{"formula": "Er4UC4", "sg": "I4/m", "xc": "r²SCAN", "remark": "4f levels left out", "computed bandgap energy [eV]": 0.00}
{"formula": "LiNb2O5", "sg": "P-1", "xc": "r²SCANh", "computed bandgap energy [eV]": 0.89}
{"formula": "Y3TaO7", "sg": "C222_1", "xc": "HSE06", "computed bandgap energy [eV]": 5.22}
{"formula": "NdIr3B2", "sg": "P6/mmm", "xc": "GGA-PBEsol", "remark": "4f levels left out", "computed bandgap energy [eV]": 0.00}
{"formula": "SrSi2O5", "sg": "Cmce", "xc": "G0W0 with spin-orbit coupling", "computed bandgap energy [eV]": 7.66}
{"formula": "D019 Mn3Sn", "xc": "r²SCAN", "computed bandgap energy [eV]": 0.00, "experimental value": "band gap = 0 eV (a metal, no gap)"}
{"formula": "Bi3ScS6", "sg": "R-3", "xc": "HSE06", "computed bandgap energy [eV]": 2.33}
{"formula": "Gd6NiTe2", "sg": "P-62m", "xc": "HSE06", "computed bandgap energy [eV]": 0.00}
{"formula": "CdGaSbTe", "sg": "R3m", "xc": "HSE06", "computed bandgap energy [eV]": 0.59}
{"formula": "RbSnS3", "sg": "P-1", "xc": "DD-r²SCANH with spin-orbit coupling", "computed bandgap energy [eV]": 3.14}
{"formula": "Sr3Si2As4", "sg": "C2/c", "xc": "DD-RSH-CAM with spin-orbit coupling", "computed bandgap energy [eV]": 1.62}
{"formula": "PbCu2CdTe2S2", "sg": "C2", "xc": "r²SCAN+rVV10", "computed bandgap energy [eV]": 0.00}
{"formula": "MgAlON", "sg": "Pca2_1", "xc": "DD-RSH-CAM", "computed bandgap energy [eV]": 5.64}
{"formula": "MgGe2O5", "sg": "Pbam", "xc": "DD-RSH-CAM with spin-orbit coupling", "computed bandgap energy [eV]": 6.50}
{"formula": "pearl ash", "sg": "P6_3/mmc", "xc": "HSE06", "computed bandgap energy [eV]": 5.23}
{"formula": "BiTiO4", "sg": "P-1", "xc": "HSE06", "computed bandgap energy [eV]": 1.97}
{"formula": "Ti9SnO20", "sg": "C2/m", "xc": "HSE06", "computed bandgap energy [eV]": 3.51}
{"formula": "CuHg2AlS4", "sg": "I-42m", "xc": "HSE06", "computed bandgap energy [eV]": 1.44}
{"formula": "CaBi2O6", "sg": "P-31m", "xc": "DD-r²SCANH with spin-orbit coupling", "computed bandgap energy [eV]": 3.50}
{"formula": "BiIn3S6", "sg": "P2_1/m", "xc": "HSE06", "computed bandgap energy [eV]": 2.67}
{"formula": "Pr2NdSi4", "sg": "Immm", "xc": "rev-vdW-DF2", "remark": "4f levels left out", "computed bandgap energy [eV]": 0.00}
{"formula": "MgHg2Se2S", "sg": "Cmc2_1", "xc": "DD-r²SCANH with spin-orbit coupling", "computed bandgap energy [eV]": 1.44}
{"formula": "cubic scandium(III) nitride", "xc": "HSE06", "computed bandgap energy [eV]": 0.91, "experimental value": "band gap = 0.9 eV"}
{"formula": "ordered ZnTe0.5Se0.5", "sg": "R3m", "xc": "HSE06", "computed bandgap energy [eV]": 1.47, "experimental value": "ZnTe0.5Se0.5 (alloy, F-43m): band gap = 2.3 eV"}